DFT results

compound  space group  method  result
CoSi2O5  Cccm  r2SCAN+U  calculated density 2.77 g/cc; formation energy ΔEcp relative to the most competing phases 35 meV atom⁻¹
Y₂TcO₄  Cmce, orthorhombic  r2SCAN+rVV10  calculated density 6.06 g/cc; formation energy ΔEcp relative to the most competing phases 189 meV atom⁻¹; cohesive energy per atom 6.83 eV/atom